Computed values

## Ru₄CoNiAl₆(010) surface (Cmmm, no. 65), 6.2 Å film
DFT-r2SCAN results
magnetic moment: 0.10 μB/atom

## WMo3 (Cmmm), (010) surface, 4.5 Å film
DFT-PBE results
remark: doubtful
density of states within about 0.2 eV of the Fermi level: 1.150 states/eV per atom

## ordered Ga₀.₅Al₁.₅BAs₂P (Cm, no. 8)
r²SCAN+rVV10 results
electron effective mass: 0.29 m_e

## TiSnS₄ (C2/m, no. 12), two-dimensional crystal, 1 layer
r²SCAN+rVV10 results
electron affinity: 6.37 eV

## ICl₃F₁₂ (Cm, no. 8)
DFT (LDA) results
hole mass (harmonic mean over directions): 3.549 m_e

## BaTe, (110) film, about 10 Å thick, with Pb for the outermost Ba
HSE06@PBE results
calculated smallest direct gap: 1.308 eV

## ordered Al₀.₅InGa₀.₅O₃ (R3, no. 146)
DFT-HSE06 results
remark: doubtful: it includes the strain energy of another functional's geometry
energy of mixing from In3GaO6 and Al3GaO6 in the R3 structure: 52.56 meV/atom

## face-centered cubic copper, substitutional Al impurity (Al_Cu), 1 in 27
DFT-PBE results
lattice constant a: 3.642 Å
mean distance from the doped site to its 12 nearest neighbours: 2.583 Å
change in volume per atom: 0.859 %

## ordered Mg₀.₆Cd₀.₂Hg₀.₂S₀.₂Se₀.₈ (Pm, no. 6)
PET-OMAD-S (machine-learned potential) results
bulk modulus: 49 GPa

## cobalt disilicide (CoSi₂), (111)-cut slab, about 12 Å thick, with Ta for the outermost Si
DFT (LDA) results
work function: 3.97 eV

## Li₄Cd₂SnPd (P4/mmm, no. 123)
DFT-PBE results
density of states within about 0.4 eV of the Fermi level: 0.301 states/eV per atom
energy of mixing from Li2CdPd and Li2CdSn in the Fm-3m structure: 19.37 meV/atom

## monteponite (cadmium(II) oxide), neutral Cd vacancy (V_Cd), 32-atom cell
DFT-PBE results
calculated gap between filled and empty levels: 0.000 eV

## ordered Ga₀.₂₅Al₀.₇₅N(010) surface (Cm, no. 8), 7.8 Å film
DFT-PBE results
ionization potential: 5.67 eV

## delafossite CuRhO₂, Zn at the Cu position (Zn_Cu), 1 in 7
DFT-PBEsol results
lattice constant a: 3.079 Å
lattice constant c: 17.00 Å
mean distance from the doped site to its 2 nearest neighbours: 1.922 Å
change in volume per atom: 0.838 %

## CdInAlO₄(11-20) surface (R3m, no. 160), 6.7 Å film
DFT-HSE06 results
calculated smallest direct gap: 2.711 eV

## NiFe (Cccm), (001) surface, 8.7 Å film
DFT-PBE results
density of states within about 0.2 eV of the Fermi level: 0.999 states/eV per atom
spin polarisation near the Fermi level: -68.51 %
largest spin moment on one atom: 2.947 μB

## AgBiPCl (R3m, no. 160), two-dimensional crystal, 1 layer
PBEsol+D3 results
calculated band gap: 0.00 eV

## NbMoAl10 (P312), neutral Al vacancy (site 5 of 5), 36-atom cell
rSCAN results
density of states within about 0.4 eV of the Fermi level: 0.468 states/eV per atom

## alpha-PbO2-type germanium oxide
DFT-PBEsol results
static dielectric constant: 14.1
experiment: GeO2 (phase not stated): static permittivity = 7.44 (in the basal plane, 298 K, infrared)

## ScGa₂Al₃N₆ (P1, no. 1)
MACE-MPA-0 (machine-learned potential) results
volume: 11.6 Å³/atom

## 3R-MoSSe, two-dimensional crystal, 4 layers
DFT (LDA) results
remark: doubtful
work function: 3.68 eV

## YCuAs₂ (P4/nmm, no. 129), Si at the As position (Si_As) (8-fold site), 1 in 16
MS2 results
density of states within about 0.4 eV of the Fermi level: 0.190 states/eV per atom

## TaMo (Cmmm)
EAM (force field) results
volume: 16.6 Å³/atom

## InBSb₂ (P-4m2, no. 115), Sn at the In position (Sn_In), 1 in 8
revTPSS results
remark: doubtful: it includes the strain energy of another functional's geometry
substitution energy: 0.41 eV

## ordered MgSi₀.₅Ge₀.₅O₃ (Cm, no. 8)
DFT-PBE results
remark: doubtful
hole mass (harmonic mean over directions): 2.540 m_e

## GaAlAs2 (R3m), (11-20) surface, 10.0 Å film
SevenNet-l3i5 (machine-learned potential) results
surface energy: 0.60 J/m2

## GaTeCl (Pnnm, no. 58), two-dimensional crystal, 3 layers
DFT (LDA) results
hole mass (harmonic mean over directions): 0.321 m_e

## tungsten digermanide (WGe₂) (I4/mmm, no. 139), (100)-oriented surface, 8.3 Å film
r²SCAN+rVV10 results
work function: 4.92 eV

## MoSTe (P-3m1, no. 164), Br at the S position (Br_S), 1 in 8
HSEsol results
net spin moment of the cell: 1 μB
largest spin moment on one atom: 0.281 μB

## indium monobismuthide (InBi), (100)-cut slab, about 7 Å thick, with P for the outermost Bi
DFT-PBE results
electron affinity: 4.35 eV

## B₂NAs(010) surface (C2/m, no. 12), 5.2 Å film
DFT-PBE results
electron affinity: 4.96 eV

## PbSnTe₂(11-20) surface (R-3m, no. 166), 9.0 Å film
HSE06@PBE results
ionization potential: 4.74 eV